{"compound": "2-atom bismuth cluster on the (111) surface of rhodium", "system": "most stable isomer lying flat on the surface", "method": "DFT-PBEsol", "r_min(Bi-Bi) within the cluster [Å]": 3.46, "distance to the nearest surface Rh atom [Å]": 2.64, "cluster charge by Bader (QTAIM) partitioning [e]": 0.86, "Hirshfeld net spin population N↑ − N↓ of the cluster [μ_B]": 0.0, "metal–support adhesion energy of the whole cluster, with the free cluster held in its adsorbed shape (positive if bound) [eV]": 7.92}
{"compound": "a 5-atom Bi cluster on Al(111)", "system": "lowest flat-lying form", "method": "r²SCAN+rVV10", "r_min(Bi-Bi) within the cluster [Å]": 3.14, "distance to the nearest surface Al atom [Å]": 2.77, "Hirshfeld net spin population N↑ − N↓ of the cluster [μ_B]": 0.0, "metal–support adhesion energy of the whole cluster, with the free cluster held in its adsorbed shape (positive if bound) [eV]": 8.49}